Calculated properties

Crystal  Method  Spacing [Å]
Re(0001) on PbWO4(101) (scheelite structure)  r²SCAN+rVV10  2.21